Computed values

Cu(O2)F [C2221] by r²SCAN+rVV10 -> elastic constant C44 68.6 GPa, elastic constant C55 49.4 GPa, elastic constant C66 12.1 GPa
AsLa₆P₂Se₃ [C2/m] by r²SCAN+rVV10 -> bandwidth of hyperbolic dispersion 0.00 eV, average interband ε₂ between 800 and 2500 nm 2.8
AsPtSr [I4₁md] by DFT (r2SCAN) -> interband contribution to ε_2 at 0.5 eV 28, interband contribution to ε_2 at 0.75 eV 18, interband contribution to ε_2 at 1 eV 11, interband contribution to ε_2 at 1.25 eV 12, interband contribution to ε_2 at 1.5 eV 11, interband contribution to ε_2 at 2 eV 15
CuS₂Sc [Pnma] by DFT (r2SCAN) -> electric field gradient V_zz at Cu -3.10 ×10²¹ V/m², (V_xx − V_yy)/V_zz at the Cu site 0.30, unsigned quadrupole coupling constant (QCC) of Cu 16.5 MHz, position of the highest-frequency peak in the copper NQR spectrum 8.38 MHz, electric field gradient V_zz at Sc 0.35 ×10²¹ V/m², (V_xx − V_yy)/V_zz at the Sc site 0.51